Calculated properties

When PbRuBa2S6 in P4/mmm (3 GPa) is calculated with HSE (remark: doubtful), the spin polarisation near the Fermi level is -48.58 %.
We ran GGA-PBEsol on TaNiF6 in P4/mmm (33% unlike-species pairs, P4/mmm ordering) and found that its spin polarisation near the Fermi level is -28.36 %, its largest on-site spin moment is 1.645 μ_B and its energy difference ΔE with respect to the Fm-3m ordered configuration is 298.8 meV atom⁻¹.
When W2Ru7Co3 in Pm is calculated with HSE (remark: doubtful: the cells may be in different spin or electronic states, so their differences needn't come from the stated change), the spin polarisation near the Fermi level is -4.22 % and the largest on-site spin moment is 2.232 μ_B.
When VRb2Br5 in I4mm (uniaxial strain ∥ [001]: -0.8%) is calculated with mBEEF, the spin polarisation near the Fermi level is 100 % and the largest on-site spin moment is 2.065 μ_B.
We ran GGA-PBEsol on FeMn3Hf2 in R-3m and found that its spin polarisation near the Fermi level is 8.34 % and its largest on-site spin moment is 1.513 μ_B.
When AlCuPtRu in F-43m is calculated with HSEsol (remark: doubtful), the spin polarisation near the Fermi level is -48.95 % and the largest on-site spin moment is 1.493 μ_B.
When Pt7Cr in Fm-3m is calculated with GGA-PBEsol (remark: doubtful), the spin polarisation near the Fermi level is 30.52 %.
When GaMo4Te4Se4 in F-43m (-1.5% (001) biaxial strain) is calculated with GGA-PBEsol (remark: doubtful: the smearing may have much effect on the result), the spin polarisation near the Fermi level is -4.50 % and the largest on-site spin moment is 0.117 μ_B.